Simulation summary

Within r²SCAN, the (211) facet of W24Mo7Si (space group Fm-3m) is found to have a surface energy γ of 3.52 J m-2.
The (101) facet of Ag8Se (space group I4/mmm) was studied in r²SCAN, where its surface energy γ equals 0.67 J m-2.